a collision-limit estimate on PBE0-D3(BJ) with Lindemann falloff predicts that the gas-phase reaction Al(Me-amd)(C2H5)2 → Al(C2H5)2 + Me-amd (Me-amd: N,N'-dimethylacetamidinate) (remark: not checked against measurements) has a log10 of an upper bound on the rate constant in s⁻¹ (300 °C, in 100 Pa of N2) of -23.5.
a collision-limit estimate on PBE0-D3(BJ) with Lindemann falloff gives the gas-phase reaction SiHCl3 → SiHCl2 + Cl (remark: not checked against measurements) a log10 of an upper bound on the rate constant in s⁻¹ (300 °C, in 100 Pa of N2) of -25.0.
a collision-limit estimate on ωB97M(2)//PBE0-D3(BJ) with Lindemann falloff predicts that the gas-phase reaction AlH3 → AlH2 + H (remark: not checked against measurements) has a log10 of an upper bound on the rate constant in s⁻¹ (300 °C, in 100 Pa of N2) of -20.5.
a collision-limit estimate on ωB97M-V//PBE0-D3(BJ) with Lindemann falloff predicts that the gas-phase reaction CF3CHO → CF3 + HCO (remark: not checked against measurements) has a log10 of an upper bound on the rate constant in s⁻¹ (300 °C, in 100 Pa of N2) of -13.9.
a collision-limit estimate on PBE0-D3(BJ) with Lindemann falloff predicts that the gas-phase reaction MoH2Cp2 → MoH2Cp + Cp (remark: not checked against measurements; a ground state's spin is unsure; the products need a change of spin) has a log10 of an upper bound on the rate constant in s⁻¹ (300 °C, in 100 Pa of N2) of -20.8.
transition-state theory on PBE0-D3(BJ) with Lindemann falloff gives the gas-phase reaction Ni(CH2CHCH2)Cp → NiHCp + CH2CCH2 (remark: the same calculation in ωB97M-V missed its lab check on main-group rates; the saddle lies below the separated products; a bond opens before this saddle, over an unknown barrier; the products need a change of spin) a log10 of an upper bound on the rate constant in s⁻¹ (300 °C, in 100 Pa of N2) of -3.6.
a collision-limit estimate on CCSD(T)//PBE0-D3(BJ) with Lindemann falloff gives the gas-phase reaction CH3CH2CH3 → CH3CHCH3 + H (remark: not checked against measurements) a log10 of an upper bound on the rate constant in s⁻¹ (300 °C, in 100 Pa of N2) of -19.9.
a collision-limit estimate on r2SCAN-D4//PBE0-D3(BJ) with Lindemann falloff predicts that the gas-phase reaction AlH2F → AlHF + H (remark: not checked against measurements) has a log10 of an upper bound on the rate constant in s⁻¹ (300 °C, in 100 Pa of N2) of -18.5.
a collision-limit estimate on ωB97M-V//PBE0-D3(BJ) with Lindemann falloff predicts that the gas-phase reaction NiCp(NO) → Ni(NO) + Cp (remark: not checked against measurements; spin-contaminated) has a log10 of an upper bound on the rate constant in s⁻¹ (300 °C, in 100 Pa of N2) of -15.4.
a collision-limit estimate on ωB97M-V//PBE0-D3(BJ) with Lindemann falloff predicts that the gas-phase reaction CH3CH(CH3)NCH2 → CH3CHCH3 + CH2N (remark: not checked against measurements) has a log10 of an upper bound on the rate constant in s⁻¹ (300 °C, in 100 Pa of N2) of -7.8.
a collision-limit estimate on CCSD(T)//PBE0-D3(BJ) with Lindemann falloff gives the gas-phase reaction Al(N(CH3)2)2(CH3) → Al(N(CH3)2)(CH3N)(CH3) + CH3 (remark: not checked against measurements) a log10 of an upper bound on the rate constant in s⁻¹ (300 °C, in 100 Pa of N2) of -13.0.
a collision-limit estimate on ωB97M-V//PBE0-D3(BJ) with Lindemann falloff gives the gas-phase reaction RuOF3 → RuF3 + O (remark: not checked against measurements) a log10 of an upper bound on the rate constant in s⁻¹ (300 °C, in 100 Pa of N2) of -17.4.